Compound & Space group & Functional & Remark & Energy relative to the Pmmn structure [meV/atom] \\
\hline
Ta2O5 & Cmmm & TPSS & doubtful: it includes the strain energy of another functional's geometry & 0.55 \\